Simulation summary

We ran PBE on a (010) film of NiGe (about 10 Å thick, with Co for the outermost Ni) and found that its work function is 4.58 eV.

When a slab model of the (010) surface of Ba2AlAs (~8 Å thick, indexed on the ordered crystal's axes, outermost Al replaced by Sn) is calculated with LDA, the density of states within about 0.2 eV of the Fermi level is 0.774 states/eV per atom.

We ran PBE on a neutral Cd monovacancy (V_Cd) in ordered Mg0.25Cd0.25Zn0.5S in P3m1, trigonal (periodic cell with 32 atoms) and found that its mean outward shift of the defect site's first shell of neighbours is -0.146 Å and its largest shift of a host atom is 0.180 Å.

We ran LDA on a slab model of the (0001) surface of GeO2 (germania) (about 10 Å thick, with selenium in place of the outermost oxygen) and found that its electron affinity is 5.54 eV.